First-principles data

Compound & Symmetry & System & Method & Energy of formation [eV] \\
\hline
trigonal NbMoSe$_3$Te & P3m1, #156 & neutral Se monovacancy (V$_{\mathrm{Se}}$) (site 2 of 3), 24-atom supercell, elemental reference states & rev-vdW-DF2 & 2.5 \\
CdSnSi2O6 & C2/c & neutral Sn-on-Cd antisite, 40-atom cell, from the pure elements & MACE-MPA-0 (machine-learned potential) & 0.6 \\